| crystal | space group | theory | energy of mixing from SnO2 and GeO2 in the Pbcn structure [meV/atom] |
|---|---|---|---|
| SnGe₃O₈ | P2, no. 3 | rev-vdW-DF2 | 24.27 |